Within RPBE on r2SCAN+rVV10 geometries, the short-circuited Mo(110)/Pca2_1-Hf0.5Zr0.5O2(001)/Mo(110) heterostructure (8 cation planes, ordered alloy, coherently strained bcc Mo, abrupt single-domain, P (vs cubic fluorite) from bottom to top, O_i between cation planes 6 and 7 from the bottom, 1 per 79 Å², neutral cell) (remark: not checked against measurements; includes a change in the film far from the defect) is found to have a formation energy of the added O (relative to O2 at 0 K, uncorrected) of -1.15 eV.

The O atom (of those within 4 Å) whose 1s level changes most at an O vacancy (charge 0) in low-density amorphous InGaZnO4 (5.53 g/cm³) was studied in LAK with a full core hole on r2SCAN geometries (remark: such values missed their lab check; a learned potential made the glass; some sites may ionize in a larger cell; some sites include a lasting rearrangement of the glass), where its shift of the onset of the O K-edge absorption (relative to the same atom without the defect, highest of 32 sites) equals 0.61 eV, its scatter (1σ) of the shift of the onset of the O K-edge absorption (over 32 sites) equals 0.38 eV, its shift of the onset of the O K-edge absorption (relative to the same atom without the defect, mean over the 5 sites where it's bonded to 2 Ga and 1 Zn) equals -0.28 eV, its shift of the onset of the O K-edge absorption (relative to the same atom without the defect, mean over the 5 sites where it's bonded to 2 In and 1 Ga) equals -0.18 eV, its shift of the onset of the O K-edge absorption (relative to the same atom without the defect, mean over the 4 sites where it's bonded to 1 In and 2 Ga) equals -0.38 eV and its shift of the onset of the O K-edge absorption (relative to the same atom without the defect, mean over the 7 sites where it's bonded to 1 In, 1 Ga and 1 Zn) equals -0.36 eV.